Calculations on CuIr6Fe (P4/mmm, No. 123) (uniaxial strain ε = -3.6% along [110]) with HSE12s yield a total magnetic moment per atom of 0.84 μ_B/atom.